DFT results

| Compound | System | Theory | Mean In–N_amine distance [Å] | Mean In–O(water) bond distance [Å] | Number of hydrogen bonds donated to outer-sphere water molecules | Number of solute–outer water hydrogen bonds with the solute as acceptor |
|---|---|---|---|---|---|---|
| aqueous-phase [In(C₆H₁₈N₄)(H₂O)₂]3+ | octahedral, singlet, ligand bound by 4 amine N; ligand, in any protonation state: triethylenetetramine | B3LYP-D4/C-PCM with 12 explicit outer waters | 2.288 | 2.249 | 9 | 1 |